When C substituted for Si at the (113) twin boundary in TiSi2 (C54 structure) (1.4 solute atoms per nm², axes named a < b < c) is calculated with RPBE (remark: not checked against measurements), the segregation energy from the same sort of site in bulk TiSi2 (negative if bound) (most stable site) is -1.64 eV.